Crystal	Space group	System	Theory	Remark	Result
gas-phase dissociative electron attachment e⁻ + Hmmp → CH3OCH2C(CH3)2 + OH⁻	-	parent molecule: 1-methoxy-2-methyl-2-propanol	r2SCAN-D4//ωB97X-D3(BJ)	not checked against measurements	0 K thermochemical threshold energy 2.20 eV
elementary step AlH(CH3)Br* → Al(CH3)Br* + H* at the Al/Sc-terminated (111) surface of Al3Sc	-	-	optB88-vdW//rev-vdW-DF2	the same calculation in rev-vdW-DF2 missed its lab check	activation barrier relative to the adsorbed reactant 0.02 eV; transition-state level on the energy profile, with the gas-phase reactant as zero -1.76 eV
Mo(NH)Br* → Mo(HBr)N* on the Mo/N-terminated β-Mo2N(001) surface	-	-	harmonic transition-state theory on r2SCAN+rVV10//rev-vdW-DF2	the same calculation in rev-vdW-DF2 missed its lab check on barriers; a lower path, on which other bonds change too, may exist; only an estimate, as no saddle converged	decadic logarithm of the forward rate coefficient in s⁻¹ at 200 °C -16.4; decadic logarithm of the forward rate coefficient in s⁻¹ at 300 °C -11.1; decadic logarithm of the forward rate coefficient in s⁻¹ at 400 °C -7.4; 300 °C reverse rate constant, log10(k/s⁻¹) 10.1
perovskite BaZrO3	-	(001) film at +3% biaxial strain, space group Ima2, pseudocubic axes a ≤ b, single domain at 0 K and fixed strain	LDA	not checked against measurements; functionals disagree on how polar it is; the cell is polar, so this may be a frozen ferroelectric's response; its symmetry isn't settled	effective out-of-plane k value over ±1 MV/cm 36.9; induced OOP polarization at a bias field of 1 MV/cm 3.18 μC cm⁻²; energy stored per unit volume at a through-thickness field of 1 MV/cm 1.59 J/cm³
non-crystalline In–Ga–Zn oxide with [In]:[Ga]:[Zn] = 1:2:1	-	O atom (bonded to 1 In and 2 Ga; 3.68 Å from the defect) at an O vacancy holding one H (charge -1; as H on metal; the missing O was bonded to 3 Ga; nearest metals Ga at 1.4 Å, Zn at 2.0 Å, Ga at 2.3 Å, Zn at 3.0 Å and Ga at 3.2 Å)	HSE06 on r2SCAN geometries	such values missed their lab check; a learned potential made the glass; metals trap two of the electrons, and in HSE06 such forms are almost never as stable as charge +1	¹⁷O QCC (C_Q) 5.86 MHz
amorphous InGaZnO4 (cooled at 270 K/ps)	-	O atom (neighbours Zn at 1.93 Å (which has 4 O), Zn at 1.98 Å (5 O), Ga at 2.07 Å (6 O), In at 2.11 Å (6 O)), defect-free, quenched sample 1, 1 eV broadening, energy scale calibrated to ZnO's measured peak	r2SCAN with a full core hole	such values missed their lab check; a learned potential made the glass	onset energy of the oxygen K-edge NEXAFS spectrum at the 0.25 Mb level 532.38 eV; O K-edge XAS centroid (528–548 eV) 538.56 eV; position of the 1st of 3 absorption peaks at the O K edge 534.8 eV; photon energy of O K-edge absorption peak 2 of 3 538.8 eV; O K-edge XAS peak energy E_peak (3rd of 3) 541.6 eV
the gas-phase dissociative ionization e⁻ + Ru(allyl)(cod) → Ru(allyl)⁺ + cod + 2 e⁻	-	cod: 1,5-cyclooctadiene	B2GP-PLYP-D3(BJ)//ωB97X-D3(BJ)	not checked against measurements	0 K thermochemical threshold energy 9.95 eV
an O vacancy with added 2 F near the interface of amorphous Al2O3 on amorphous InGaZn4O7	-	1.9 Å into the amorphous Al2O3 from interface 1	HSE06	one site in one model	total spin moment in charge state +1 1 μB; largest local magnetic moment by Hirshfeld analysis, on O, charge state +1 0.77 μB
bare silicon (100) with p(2×2) dimer buckling	-	one impact of a neutral 25 eV H atom, arriving at 90° to the surface plane, directed at a point 0.1 Å from the highest silicon atom, line of approach 0.10 Å from top Si and 1.82 Å from Si 1.4 Å down from the top, target at 0 K, depths beneath the host's outermost atom, negative toward the vacuum	r2SCAN molecular dynamics	the pseudopotentials make the closest collision's repulsion too low; one trajectory, not a mean	projectile nearest-neighbour distance after 0.1 fs 3.07 angstrom; projectile nearest-neighbour distance after 1 fs 2.44 angstrom; projectile nearest-neighbour distance after 1.9 fs 1.81 angstrom; projectile nearest-neighbour distance after 2.8 fs 1.18 angstrom; projectile nearest-neighbour distance after 3.9 fs 0.65 angstrom; projectile nearest-neighbour distance after 4.4 fs 0.77 angstrom
surface-bound C2H5 on the (110) facet of tungsten	-	surface cell area 1.14 nm²	rev-vdW-DF2	a forced packing, past saturation	average formation energy per adsorbate at a coverage of 9.7 nm⁻², relative to gas-phase CH4 and H2 1.60 eV; average formation energy per adsorbate at a coverage of 10.5 nm⁻², relative to gas-phase CH4 and H2 1.88 eV
gas-phase ion-pair formation e⁻ + tBuOH → CH3C(CH2)(CH3)OH⁺ (rearranged) + H⁻ + e⁻	-	parent molecule: tert-butanol	B2GP-PLYP-D3(BJ)//ωB97X-D3(BJ)	not checked against measurements	0 K thermochemical threshold energy 9.58 eV
Hf0.5Zr0.5O2 (Pca2₁) doped with Ce at 9.38% of the cation sublattice	-	fully relaxed Zr15Hf14Ce3O64 supercell, one special quasi-random structure	HSE06	not checked against measurements	average high-frequency dielectric constant ε_∞ 4.66
near-surface N out-diffusion in Cu(100)	-	1.7 N nm⁻², initial state: lowest-energy site 2.15–4.3 Å deep, final state: lowest-energy site ≤ 2.15 Å deep	BEEF-vdW + harmonic transition-state theory on rescaled rev-vdW-DF2 geometries and vibrations	-	decimal logarithm of the rate constant k in reciprocal seconds at 200 °C 4.0; decimal logarithm of the rate constant k in reciprocal seconds at 300 °C 5.6; decimal logarithm of the rate constant k in reciprocal seconds at 400 °C 6.7
sulfur at the coincidence-lattice interface of iridium (111) with the tantalum-terminated (0001) face of WC-type TaN	-	Ir replaced by a solute atom 1.1 Å from the interface, coverage one solute per 1.02 nm², 16 and 13 surface cells matched, relative rotation 13.9°, TaN strained 2.7% and 2.7%	r²SCAN	not checked against measurements; an idealized interface, with no sites tried inside the TaN	segregation energy relative to a substitutional site in bulk Ir (negative = favorable segregation) -0.50 eV
the reaction 2 Ni(tmeda)Cl2(g) + 7 Al(CH3)3(g) → Ni2Al3(s) + 4 Al(CH3)2Cl(g) + 2 tmeda(g) + 13 CH3(g)	-	tmeda: tetramethylethylenediamine	r2SCAN+rVV10//rev-vdW-DF2	this method missed its lab check, putting depositions too far uphill	ZPE-uncorrected reaction energy (electronic energies only) 15.81 eV; reaction free energy at 200 °C with each gas at 1 bar 7.75 eV; reaction free energy at 300 °C with each gas at 1 bar 6.34 eV; reaction free energy at 400 °C with each gas at 1 bar 4.94 eV
gas-phase dissociative ionization e⁻ + SeH(NMe2) → Se(NMe2) + H⁺ + 2 e⁻	-	-	CCSD(T)//ωB97X-D3(BJ)	not checked against measurements	0 K thermochemical threshold energy 16.37 eV
gaseous Be(OtBu)2	-	-	PBE0-D3(BJ)	-	dipole moment of the molecule, μ 1.30 D; highest occupied molecular orbital eigenvalue, ε_HOMO -7.62 eV; calculated HOMO/LUMO gap, ΔE_H-L 7.27 eV; ZPE 666.1 kJ/mol; molar entropy under standard conditions of pressure, 298 K 503 J/(mol K); harmonic frequency of the strongest IR band 1552 cm⁻¹
non-crystalline In–Ga–Zn oxide with [In]:[Ga]:[Zn] = 3:1:1	-	In atom (bonded to 6 O at 2.15 to 2.32 Å), defect-free, melt-quenched sample 3	HSE06 on r2SCAN geometries	such values missed their lab check, which had only other elements; a learned potential made the glass	¹¹⁵In quadrupolar coupling constant C_Q -149 MHz
RuSb	Pnma	-	r²SCAN	not checked against measurements	ballistic-limit conductance per cross-sectional area, current crossing the (111) plane 0.664 ×10¹⁵ S/m²; orientation-averaged ballistic conductance per unit area 0.610 ×10¹⁵ S/m²
clean RuAl(110) surface	-	surface Al atom (bonded to 6 Ru and 3 Al, and to N of the adsorbate; 0.1 Å above the adsorbate-free surface's top heavy atom) beside reacted Sn(NMe2)4 (split into C6H18N3Sn (on Al and Ru) and C2H6N (on Al and Ru)), coverage = 1.00/nm2	r2SCAN ΔSCF on r2SCAN+rVV10 geometries	its lab check passed, but had no case like this; its calibration, in a metal, may not carry over; other products may be lower	Al 2p3/2 XPS peak position on a Fermi-referenced binding-energy scale calibrated with one measured line 72.07 eV
oxygen-deficient Sc-doped rutile TiO2 (2 Ti-site Sc and 1 O vacancy in 8 f.u.)	-	+2% biaxially strained (001) film, most stable arrangement identified, orthorhombic Imm2, axes as in ideal rutile, taking a ≤ b	PBEsol on r2SCAN+rVV10 geometries	not checked against measurements	mean O Born charge Z* parallel to a -2.64 e; bb component of the Born effective charge tensor averaged over O sites -2.64 e; average Born effective charge of O along the c axis -3.13 e
the gas-phase reaction NH3 + Si(OH)3(Si(OH)3) → SiH(OH)3 + Si(OH)3(NH2)	-	second reactant: a molecular model of an oxygen vacancy, which is an Si-Si bond; surface modeled: silica	CCSD(T)//ωB97X-D3(BJ)	not checked against measurements; another of the model's groups binds in the highest saddle, which may lie too low; one step's saddle wasn't found in DFT	ΔH_TS (298 K, singlet, step 1 of 2, vs. separated reactants) 87.7 kJ/mol
gas-phase dissociative ionization e⁻ + ZrCpMe3 → ZrMe3⁺ + Cp + 2 e⁻	-	-	B2GP-PLYP-D3(BJ)//ωB97X-D3(BJ)	not checked against measurements	0 K thermochemical threshold energy 10.92 eV
beta-Si3N4	P63/m	Mg on Si's site next to a vacancy of N, on the N site with 3 Si neighbours at a mean 1.73 Å, net spin 0 μB at charge -1 and 1 μB at charge -2	r²SCAN	such barriers missed their lab check, and real ones can be far lower	classical activation energy for electron capture at charge -1, from the CC diagram 0.04 eV; Marcus electron-capture barrier, q = -1 0.04 eV; nonradiative hole capture barrier in the Marcus approximation, charge state -2 before capture 2.04 eV